We ran r²SCAN on a Si_Al center in TiRhCuAl (space group F-43m) (1 in every 8 substituted) and found that its substitution energy E_sub is 0.29 eV.
We ran SevenNet-l3i5 (machine-learned potential) on a La_Ta center in C15 TaCo2 (1 in every 8 substituted) and found that its substitution energy E_sub is 1.41 eV.
When a substitutional vanadium dopant (site 2 of 3) in open-framework elemental silicon (Si24) (space group Cmcm) (1 in every 36 substituted) is calculated with MS-B86bl (remark: doubtful: it includes the strain energy of another functional's geometry), the substitution energy E_sub is 2.84 eV.
When an As_N center (next to 2 Ga and 2 In) in In2Ga2AlN5 (space group Cm) (1 in every 25 substituted) is calculated with r²SCAN, the substitution energy E_sub is 2.54 eV.